{"formula": "Ga3PtIr2", "sg": "P4/mmm, #123", "xc": "LDA", "volume [Å³ per atom]": 13.9}
{"formula": "Ti6IrNi", "sg": "Pm-3", "xc": "SevenNet-l3i5 (machine-learned potential)", "lowest optical phonon at the zone centre (negative if imaginary) [cm⁻¹]": 103.8}
{"formula": "InKAs", "sg": "C2/m, #12", "case": "lattice parameters set to RbInAs values", "xc": "PBEsol", "elastic Debye temperature [K]": 176.6}
{"formula": "Lu3Al7", "sg": "Cmmm", "xc": "r²SCAN", "density [g/cm³]": 6.131, "mean distance to the nearest neighbour [Å]": 2.873, "lattice constant a [Å]": 4.172, "lattice constant b [Å]": 22.66, "lattice constant c [Å]": 4.091, "mean distance from the Al site to its 12 nearest neighbours [Å]": 3.008}
{"formula": "double perovskite WCoCa2O6", "case": "spins antiparallel between neighbouring (001) planes", "xc": "SOGGA", "net magnetic moment [μB per atom]": 0.00}
{"formula": "YPt2Al", "sg": "P63/mmc", "xc": "r2SCAN+SOC", "volume [Å³ per atom]": 18.6}
{"formula": "Ir2Pb5", "sg": "C2/c", "xc": "HSE12s", "density of states within about 0.4 eV of the Fermi level [states/eV per atom]": 0.407}
{"formula": "BiRbSTe", "sg": "R3m, #160", "xc": "SevenNet-0 (machine-learned potential)", "volume [Å³ per atom]": 34.7}
{"formula": "Bi2AgF8", "sg": "C2/m, #12", "case": "at 20 GPa", "xc": "r²SCAN", "remark": "doubtful: the average over energy may be far from the value at the Fermi level itself, and can even change the other way", "density of states within about 0.4 eV of the Fermi level [states/eV per atom]": 0.271}
{"formula": "PtLaSbO6", "sg": "P-31c, #163", "xc": "r2SCAN+rVV10", "remark": "doubtful: it includes the strain energy of another functional's geometry", "formation energy [eV per atom]": -2.06}
{"formula": "YSbCu2Te4", "sg": "P2/m, #10", "xc": "evGW@r2SCAN", "calculated smallest direct gap [eV]": 1.580, "median energy of the optical transitions [eV]": 3.382}
{"formula": "ReVMo2Te8", "sg": "Imm2, #44", "case": "(010) in-plane biaxial strain of +2%", "xc": "r2SCAN+rVV10", "mean in-plane stress, positive in tension [GPa]": 2.849}